- Al5InSc6 in C2/m, #12: GGA-PBEsol N(E) within ~0.4 eV of EF 0.545 states/eV per atom
- Nb2Ba3LiO9 in P-3m1, #164: GGA-PBEsol N(E) within ~0.4 eV of EF 0.669 states/eV per atom
- Al4Fe7Ge6 in Im-3m, #229, substitutional mercury impurity at the aluminum site, substituted fraction x = 1/8: GGA-PBEsol N(E) within ~0.4 eV of EF 0.607 states/eV per atom, spin polarization P close to the Fermi level -60.18 %, net spin magnetization integrated over the cell 17.72 Bohr magnetons, largest on-site spin moment 1.699 Bohr magnetons
- WTa3 in P4/mmm, #123, substitutional hafnium impurity at the tungsten site, substituted fraction x = 1/8: GGA-PBEsol N(E) within ~0.4 eV of EF 1.098 states/eV per atom
- Ga2Ti5C3 in R-3m, #166: r²SCAN N(E) within ~0.4 eV of EF 0.317 states/eV per atom
- La5Tl3 in I4/mcm: WC N(E) within ~0.4 eV of EF 1.175 states/eV per atom
- Ni3Ge2 in P2/c, #13, substitutional arsenic impurity at the germanium site (6-fold site), substituted fraction x = 1/12: LDA N(E) within ~0.4 eV of EF 0.518 states/eV per atom
- Ge3Si7C2 in P3m1, neutral C-on-Si antisite (site 1 of 7), 48-atom cell: r²SCAN N(E) within ~0.4 eV of EF 0.084 states/eV per atom
- AlRhU in P-62m, #189, substitutional silver impurity at the rhodium site (next to 6 Al and 3 U), substituted fraction x = 1/9: r²SCAN N(E) within ~0.4 eV of EF 1.079 states/eV per atom, spin polarization P close to the Fermi level 44.67 %, net spin magnetization integrated over the cell 21.2 Bohr magnetons, largest on-site spin moment 2.171 Bohr magnetons
- Fe9Nb2La in C2/m, #12, substitutional titanium impurity at the niobium site, substituted fraction x = 1/6: BEEF-vdW (remark: doubtful) N(E) within ~0.4 eV of EF 1.095 states/eV per atom, spin polarization P close to the Fermi level -18.22 %, net spin magnetization integrated over the cell 43.05 Bohr magnetons, largest on-site spin moment 2.207 Bohr magnetons
- La2ScRh4Ge3 in C222: HSE N(E) within ~0.4 eV of EF 0.437 states/eV per atom
- VNbP in P31m, #157, substitutional molybdenum impurity at the vanadium site, substituted fraction x = 1/9: AM05 N(E) within ~0.4 eV of EF 0.571 states/eV per atom
- ZnNi6Ta in P-6m2, #187, substitutional gold impurity at the zinc site, substituted fraction x = 1/6: GGA-PBEsol N(E) within ~0.4 eV of EF 0.842 states/eV per atom
- Ba2RhCu2 in R-3m: GGA-PBEsol N(E) within ~0.4 eV of EF 0.823 states/eV per atom
- Fe5Ni6Ga in C2/m: HSE N(E) within ~0.4 eV of EF 0.276 states/eV per atom, spin polarization P close to the Fermi level -26.43 %, largest on-site spin moment 3.317 Bohr magnetons
- HfZr2Ni4Ge2Si2 in Immm: LDA (VWN) N(E) within ~0.4 eV of EF 0.410 states/eV per atom
- SnHfSe2Te2 in P3m1, #156: vdW-DF3-opt2 N(E) within ~0.4 eV of EF 0.249 states/eV per atom
- Y8SiAs4S3 in R-3m, #166, substitutional bismuth impurity at the arsenic site (site 1 of 2), substituted fraction x = 1/8: r²SCAN N(E) within ~0.4 eV of EF 0.232 states/eV per atom
- GaPd4Y2Ge3 in C222, #21, substitutional bismuth impurity at the germanium site (4-fold site), substituted fraction x = 1/9: r²SCAN N(E) within ~0.4 eV of EF 0.481 states/eV per atom
- AlTa4C3 in P63/mmc, #194, substitutional germanium impurity at the carbon site (site 1 of 2), 16.7% Ge doping: r²SCAN N(E) within ~0.4 eV of EF 0.434 states/eV per atom
- ZrTiO in P3m1, #156: PBEsol+U N(E) within ~0.4 eV of EF 0.398 states/eV per atom
- La4PoTe3 in Pm-3m, #221, neutral vacant lanthanum site (next to 6 Te), 32-atom supercell: HSEsol N(E) within ~0.4 eV of EF 0.530 states/eV per atom
- Ti4ZrHfN6 in P3m1, #156, substitutional oxygen impurity at the nitrogen site (site 2 of 6), substituted fraction x = 1/24: r²SCAN N(E) within ~0.4 eV of EF 0.393 states/eV per atom
- molybdenum mononitride in P31c, #159: GGA-PBEsol N(E) within ~0.4 eV of EF 0.404 states/eV per atom